First-principles data

the gas-phase dissociation Y(NH2)(OEt)2 → Y(NH2)(OEt) + OEt / B2GP-PLYP-D3(BJ)//ωB97X-D3(BJ) (remark: not checked against measurements; a structure keeps a stray imaginary mode) / bond strength (BDE, 0 K): 4.82 eV
Al(N(CH3)2)2(iPr-amd) adsorbed on Al-terminated NiAl(100), iPr-amd: N,N'-diisopropylacetamidinate / optB88-vdW//rev-vdW-DF2 (remark: the same calculation in rev-vdW-DF2 missed its lab check) / energy of adsorption (negative = exothermic): -3.15 eV / formation energy relative to Al(s), CH$_4$(g), NH$_3$(g) and H$_2$(g): 5.18 eV
reaction Ir(cod)(Cp)* + O* → Ir(cyclo[CCH2CH2CHCHCH2CH2CH])(Cp)* + OH* on Ir(111) precovered with 7.4 O per nm², 1.61 nm² cell, cod: 1,5-cyclooctadiene / RPBE//rev-vdW-DF2 (remark: the barrier may be too high, as the path starts above the reactants' lowest state; the clean surface's cell may differ in width) / coverage-induced shift of the transition-state energy from its clean-surface value, both relative to the gas phase: 0.58 eV
(100)-oriented HfF$_4$ surface, ligand transfer F* + Si(CH3)3(NMe2) → NMe2* + SiF(CH3)3, which hands NMe2 to a top Hf atom (originally bonded to 6 F), surface unit cell of 1.52 nm² / r2SCAN+rVV10 / length of the newly formed N-Hf bond in the product: 1.98 angstrom
bare wz-ZnO(10$\bar{1}$0) surface, reaction SiCl3* → SiCl2* + Cl* (further dissociation; following Si2Cl6 → SiCl3* + SiCl3*; the grafted Si is bonded to one O of the surface; SiCl3 = trichlorosilyl), surface cell area 1.34 nm² / RPBE//r2SCAN+rVV10 (remark: not checked against measurements) / activation energy barrier (E$_a$): 0.39 eV / ΔE‡_rev: 1.34 eV
(100)-oriented Si$_{0.5}$Ge$_{0.5}$ with a bare surface (tilted dimers, p(2×2) superstructure), C atom (in C4H10AlO; bonded to 3 H and Al) of reacted AlMe2(OiPr) (split into C4H10AlO (on Ge and Si) and CH3 (on Si)), coverage = 0.82/nm2 / PBEsol ΔSCF on r2SCAN+rVV10 geometries (remark: its lab check passed, but had no case like this; one random arrangement of the alloy; other products may be lower) / C 1s binding energy (referenced to the vacuum level of the adsorbate-free surface, calibrated to one measured line): 288.84 eV
layered hexagonal (held flat) GaN with Gd on 33.3% of the cation sites, clamped to the wurtzite phase's (0001) plane at -3% biaxial strain, one quasi-random Ga32Gd16N48 cell / HSE06 on r2SCAN+rVV10 geometries (remark: this method missed its lab check; 4f levels left out) / calculated band gap (counting any defect levels): 1.99 eV
initially bare TiN(100), with N replaced by O at 8.4 per nm², recoil ejection of TiO from the surface, Ti at z$_{top}$ − 0.36 Å (z$_{top}$ = highest atom), TiO kicked as one unit along the outward normal with its shared ligands, bonded to the surface via 2 Ti-N, 2 Ti-O and 4 O-Ti, A = 0.71 nm², T = 0 K / r²SCAN (remark: not checked against measurements) / frozen-geometry removal energy E$_{rem}$ of neutral TiO: 10.75 eV